Simulation summary

[PBEsol] hexagonal IrPZr (#189): formation energy per atom = -1.19 eV/atom
[SevenNet-l3i5 (machine-learned potential)] rhombohedral As6Co6Mn2Ti (#148): formation energy per atom = -0.23 eV/atom
[MACE-MPA-0 (machine-learned potential)] tetragonal Pd4Pt (#87): formation energy per atom = -0.02 eV/atom
[rev-vdW-DF2] monoclinic ordered TaMoS1.5Se2.5 (#8): formation energy per atom = -0.88 eV/atom
[GAM] orthorhombic ordered PbSn2Te0.5S0.5Se2 (#65): formation energy per atom = -0.31 eV/atom
[r2SCAN] monoclinic In3Lu3SeTe5 (#8): formation energy per atom = -1.12 eV/atom
[r2SCAN] orthorhombic Hf3IrMn3Ti (#47) (remark: doubtful): formation energy per atom = -0.30 eV/atom
[rMS-RPBEl] tetragonal ordered Hg0.5Zn0.5S (#122): formation energy per atom = -0.37 eV/atom
[SevenNet-0 (machine-learned potential)] orthorhombic HfSbTi2 (#63): formation energy per atom = -0.44 eV/atom
[HSE06] monoclinic AsLi6PS2Se6 (#8): formation energy per atom = -0.88 eV/atom
[LDA] tetragonal Ge2MoZr2 (#127) (remark: doubtful: it includes the strain energy of another functional's geometry): formation energy per atom = -0.71 eV/atom
[WC] orthorhombic Ag2HgS4Si (#31) (remark: doubtful: it includes the strain energy of another functional's geometry): formation energy per atom = -0.34 eV/atom
[HSE06] Ca4CuNi (Pmn21) (remark: doubtful: it includes the strain energy of another functional's geometry): formation energy per atom = -0.08 eV/atom
[HSE06] tetragonal CuMoNi2 (#123) (remark: doubtful: it includes the strain energy of another functional's geometry): formation energy per atom = 0.13 eV/atom
[GAM] hexagonal Ca3Ge2In3Pd (#189) (remark: doubtful: it includes the strain energy of another functional's geometry): formation energy per atom = -0.27 eV/atom
[BLYP] trigonal BiO6Ru2 (#162) (remark: doubtful: it includes the strain energy of another functional's geometry): formation energy per atom = -1.08 eV/atom
[PET-MAD-S 1.6 (machine-learned potential)] tetragonal S4V5 (#87): formation energy per atom = -1.04 eV/atom
[vdW-DF-cx] hexagonal IrLa6Sn2 (#189) (remark: doubtful: it includes the strain energy of another functional's geometry): formation energy per atom = -0.58 eV/atom
[r2SCAN+D3(BJ)] monoclinic ordered HfS1.25Se0.25Te0.5 (#6): formation energy per atom = -1.61 eV/atom
[PBEsol] monoclinic ordered Sc0.1Ga0.1Al0.8N (#12): formation energy per atom = -1.32 eV/atom
[PBEsol] Pd2Ni3PtSi4 (Amm2): formation energy per atom = -0.58 eV/atom
[PBEsol] orthorhombic Rh2V (#62): formation energy per atom = -0.37 eV/atom
[WC] monoclinic AsPPtRb4 (#12) (remark: doubtful: it includes the strain energy of another functional's geometry): formation energy per atom = -0.37 eV/atom
[HSE06] triclinic ordered Cu2SiTe1.5Se1.5 (#1): formation energy per atom = -0.30 eV/atom